First-principles data

formula & space group & functional & result \\
\hline
IrNb (011) & Pmma & DFT-r2SCAN & work function 4.51 eV \\
Sn$_{16}$PbCd$_{7}$Be$_{8}$P$_{32}$ (111) & P-4 & DFT-r2SCAN & surface energy 0.75 J/m² \\
alpha-CuI$_{2}$O$_{6}$ (10-1) & - & r2SCAN+U+rVV10 & surface energy 0.54 J/m² \\
FeCeSi & P4/nmm & DFT-r2SCAN & shear modulus 37 GPa; Young's modulus 92 GPa \\